* HfZrSn in No. 62, neutral Hf(Sn) defect, supercell size: 24 atoms, reference: pure elements: AM05 (remark: doubtful: it includes the strain energy of another functional's geometry) formation energy E_f 1.72 eV
* In₆P₂As₃Sb in No. 10, neutral Sb(P) defect, supercell size: 24 atoms, reference: pure elements: DFT (r2SCAN) formation energy E_f 0.11 eV
* Ti2CrTa3C6 in C2/m, neutral Cr-on-Ta antisite (site 1 of 2), 24-atom cell, from the pure elements: MACE-MPA-0 (machine-learned potential) formation energy E_f 1.63 eV
* CaAgRhH₆ in No. 216, neutral v(Ag) defect, supercell size: 72 atoms, reference: pure elements: revTPSS (remark: doubtful: it includes the strain energy of another functional's geometry) formation energy E_f 1.79 eV
* In2Al2BAs5 in R3m, neutral In vacancy (site 2 of 2), 40-atom cell, from the pure elements: r²SCAN+D3(BJ)-ATM (remark: doubtful) formation energy E_f 2.56 eV
* LiZrNiIn in F-43m, neutral In vacancy, 32-atom cell, from the pure elements: DFT (r2SCAN) formation energy E_f 4.47 eV
* Sr₃Fe₂SnO₉ in No. 147, neutral v(Fe) defect, supercell size: 45 atoms, reference: pure elements: DFT (PBEsol) formation energy E_f 4.99 eV
* TaMnPt₂ in No. 123, neutral Mn(Ta) defect, supercell size: 32 atoms, reference: pure elements: DFT (PBEsol) formation energy E_f 1.18 eV
* TiSi₄C₅ in No. 8, neutral v(C) defect (site 4 of 5), supercell size: 30 atoms, reference: pure elements: DFT (r2SCAN) formation energy E_f 3.14 eV
* Ti₃Ni₃Ge₂Si in No. 189, neutral Si(Ni) defect, supercell size: 27 atoms, reference: pure elements: hybrid DFT (HSE06) (remark: doubtful: it includes the strain energy of another functional's geometry) formation energy E_f 1.01 eV
* Ga₉NAs₈ in No. 157, neutral v(Ga) defect (site 3 of 4), supercell size: 36 atoms, reference: pure elements: r²SCAN+D3(BJ)-ATM (remark: doubtful) formation energy E_f 3.53 eV
* NiAu₄Ag in No. 123, neutral v(Au) defect (next to 4 Ag and 8 Au), supercell size: 24 atoms, reference: pure elements: DFT (r2SCAN) formation energy E_f 0.68 eV